Simulation summary

When the reaction Ru(C6H6)(tmm)* → Ru(tmm)* + C6H6* on Ru(0001) precovered with 7.5 CO per nm² (1.59 nm² cell, tmm: trimethylenemethane) is calculated with rev-vdW-DF2 (remark: DFT didn't follow the whole path), the Ru-C distance in the transition state (breaking bond) is 2.20 Å, the magnitude of the transition state's imaginary frequency (rigid slab) is 46 cm-1, the net Bader charge on the adsorbate in the transition state is 0.25 e and the zero-point correction to the forward barrier is -0.03 eV.

We ran rev-vdW-DF2 on the reaction Ru(chd)(CO)3* → Ru(chd)(CO)2* + CO* on Al-terminated RuAl(100) precovered with 1.2 chd per nm² (1.61 nm² cell, chd: 1,3-cyclohexadiene) (remark: the saddle has no imaginary mode on a rigid slab; DFT didn't follow the whole path) and found that its Ru-C distance in the transition state (breaking bond) is 3.15 Å, its net Bader charge on the adsorbate in the transition state is -2.60 e and its zero-point correction to the forward barrier is -0.03 eV.